Simulation summary

PBEsol on HSE06 geometries run on Si, complex of a hydrogen interstitial defect and an iron interstitial defect, charge +2, spin 3/2, about Cs symmetry, nucleus: Si with 4 Si at 2.34 to 2.36 Å, 4.54 Å from the atom with the most spin (remark: the isotropic part lacks core polarization) finished: ²⁹Si Fermi contact term = -3.70 MHz, axial spin-dipolar term b of the ²⁹Si A-tensor (A∥ = a_iso + 2b) = -0.70 MHz